Calculated properties

Q: What does HSE06 hybrid DFT give for Sb on the Cd site in CdZn₂Se₃ in P3m1, trigonal (1 out of 4) (remark: doubtful: the moment doesn't fit the electron count, so bands are partly filled on this k-mesh)?
A: The theoretical widest gap near the Fermi level is 1.527 eV, the theoretical gap between filled and empty levels is 0.000 eV, the net spin moment of the cell is 0.502 μB and the largest spin moment on one atom is 0.118 μB.

Task: estimate the HSE06 hybrid DFT result for a neutral Cu vacancy (next to 9 Cu and 3 Rh) in Rh₂Cu₅ in P1̄, triclinic (28 atoms/cell).
Answer: density of states within about 0.4 eV of the Fermi level 0.537 states/eV per atom